Calculated properties

ScNiSn in F-43m by r2SCAN meta-GGA -> stiffness matrix element C44 38.94 GPa, Poisson's ratio ν_H in the Hill approximation 0.302, v_L (polycrystal) 5.109 km/s, polycrystalline transverse sound velocity 2.723 km/s, θ_D^el 337.8 K
Pb2Mn2S3Te in Pm by r2SCAN meta-GGA (remark: not the ground state) -> V/N 29 A^3/atom
Li2TiF6 in P-31m, strained +2.25% in shear between [0001] and [1-100] by rev-vdW-DF2 -> E_strained − E_unstrained 0.718 meV atom⁻¹, stress in shear 0.992 GPa
CaAl2SnO6 in R3 by DFT (PBEsol) -> calculated E_gap 2.6 eV